[HSE06] MgNi2In4 (R-3m), (10-11) surface, 7.4 Å film: work function = 4.00 eV
[HSE12s] FePd2Zn (P4/mmm, tetragonal), (110) facet, 3.9 Å film: work function = 4.37 eV
[r²SCAN+SOC] TiTaIr2 (P4/mmm), (110) surface, 4.1 Å film: work function = 4.44 eV
[vdW-DF2] Ta7Nb (I4/mmm, tetragonal), (100) facet, 11.6 Å film: work function = 4.93 eV
[PBEsol] FePd2Cu (I4/mmm), (100) surface, 3.9 Å film: work function = 4.94 eV
[r²SCAN] Ti7Cr6 (R-3m), (10-11) surface, 12.3 Å film: work function = 3.78 eV
[r²SCAN+SOC] Ca2Pd2Ag (Immm, orthorhombic), (100) facet, 6.7 Å film: work function = 3.45 eV
[PBEsol] La5PSb4 (I4/mmm, tetragonal), (110) facet, 12.7 Å film: work function = 3.84 eV
[BLYP] CuIrS2, (11-20)-oriented film, about 14 Å thick (on the ordered crystal's own axes), with Ti for the outermost Ir: work function = 4.11 eV
[r²SCAN+rVV10] Zr3CoBi (P21/m), (100) surface, 13.5 Å film: work function = 3.76 eV
[MS1] BaCuSe2 (P4/nmm, tetragonal), (100) facet, 9.1 Å film: work function = 4.57 eV
[PBEsol] IrCo2Ni, (11-20)-oriented film, about 8 Å thick, with Rh for the outermost Co: work function = 4.83 eV